Calculated properties

[rev-vdW-DF2] substitutional Zr on one Si site 6.1 Å below the Si-terminated CoSi2(111) surface: Zr height above the topmost atoms of the clean surface = -6.06 Å, off-site displacement of Zr = 0.03 Å, distance between Zr and the closest Co atom = 2.43 Å, distance between Zr and the closest Si atom = 2.77 Å, Bader charge on Zr = 1.36 e, greatest distance moved by a host atom = 0.25 Å
[rev-vdW-DF2] Ru(0001) slab with a single Zr-for-Ru substitution at 4.2 Å depth: Zr height above the topmost atoms of the clean surface = -4.17 Å, off-site displacement of Zr = 0.02 Å, distance between Zr and the closest Ru atom = 2.72 Å, Bader charge on Zr = 1.40 e, greatest distance moved by a host atom = 0.11 Å